Simulation summary

Calculations on a Zn atom (bonded to 4 O; 3.99 Å from the defect) at interstitial H (charge -1; as a hydroxyl; nearest metals Ga at 2.4 Å, Zn at 2.5 Å, Zn at 2.6 Å, Zn at 2.7 Å and Ga at 2.9 Å) in amorphous oxide with a metal composition of In:Ga:Zn = 1:3:6 with DFT (r2SCAN) (remark: such values missed their lab check; a learned potential made the glass; metals trap two of the electrons, and in HSE06 such forms are almost never as stable as charge +1; includes a lasting rearrangement of the glass) yield a C_Q (e²qQ/h) of ⁶⁷Zn of -12.4 MHz and an electric field gradient asymmetry parameter of 0.31.

Calculations on a Zn atom (bonded to 3 O; to 4 O without the defect; 3.40 Å from the defect) at interstitial H (charge -1; as a hydroxyl; nearest metals In at 2.5 Å, In at 2.6 Å, In at 2.6 Å, In at 2.7 Å and Zn at 3.4 Å) in amorphous oxide with a metal composition of In:Ga:Zn = 5:1:3 with HSE06 on r²SCAN geometries (remark: such values missed their lab check; a learned potential made the glass; it may ionize in a larger cell; metals trap two of the electrons, and in HSE06 such forms are almost never as stable as charge +1; includes a lasting rearrangement of the glass) yield a C_Q (e²qQ/h) of ⁶⁷Zn of -16.1 MHz.

Calculations on a Zn atom (bonded to 5 O; 3.35 Å from the defect) at an O vacancy holding one H (charge -1; as H on metal; the missing O was bonded to 2 In and 1 Ga; nearest metals Ga at 1.7 Å, In at 1.8 Å, In at 2.2 Å, Ga at 3.3 Å and Zn at 3.5 Å) in a-InGaZnO4 model prepared by cooling at 3 K/ps with HSE06 on r²SCAN geometries (remark: such values missed their lab check; a learned potential made the glass; it may ionize in a larger cell; metals trap two of the electrons, and in HSE06 such forms are almost never as stable as charge +1) yield a C_Q (e²qQ/h) of ⁶⁷Zn of -19.3 MHz.

With DFT (r2SCAN), we obtain for a Zn atom (bonded to 4 O; 3.45 Å from the defect) at an O vacancy (charge 0; the missing O was bonded to 2 In and 2 Zn; nearest metals In at 1.7 Å, Zn at 2.3 Å, In at 2.5 Å, Zn at 2.6 Å and Zn at 3.1 Å) in amorphous In-Zn mixed oxide with a molar In-to-Zn ratio of 1:3 (remark: such values missed their lab check; a learned potential made the glass; it may ionize in a larger cell; includes a lasting rearrangement of the glass; the sign means little, as η is near 1) a C_Q (e²qQ/h) of ⁶⁷Zn of -17.1 MHz and an electric field gradient asymmetry parameter of 0.99.